First-principles data

Crystal  Functional  Remark  Solute segregation energy from the preferred site in bulk ruthenium (negative for binding) [eV]
grain-boundary diffusion of Si along the (10-12)[1-210] symmetric tilt boundary of hcp Ru  PBEsol  the same calculation in r2SCAN missed its lab check  -1.08